Computed values

When D022 MoNi3 (I4/mmm, #139) is calculated with PBE, the bulk modulus is 232 GPa.
We ran r²SCAN on Ag2AuIn4Pb2 (I4/mmm) and found that its bulk modulus is 57 GPa.
When hexagonal Laves phase GdOs2 is calculated with r²SCAN, the bulk modulus is 216 GPa.
We ran r²SCAN on Pt2RhGe (Fmmm) and found that its bulk modulus is 227 GPa.
When La2NiAu (Pmma) is calculated with r²SCAN, the bulk modulus is 65 GPa.
When tetragonal Li3AlN2 (I-42d, #122) is calculated with PBE, the bulk modulus is 103 GPa.
When Mg4V4B6O5 (R-3m) is calculated with PBE, the bulk modulus is 207 GPa.
We ran r²SCAN on orthorhombic TiFeGe (Pnma, #62) (without spin polarization) and found that its bulk modulus is 174 GPa.
We ran r²SCAN on EuIr2 (P63/mmc) and found that its bulk modulus is 184 GPa.
When monoclinic WNi4Be (C2/m, #12) is calculated with r²SCAN, the bulk modulus is 232 GPa.
We ran r²SCAN on trigonal Nd2TeS2 (P-3m1, #164) and found that its bulk modulus is 61 GPa.
We ran r²SCAN on anti-ThCr2Si2-type La2BiO2 and found that its bulk modulus is 64 GPa.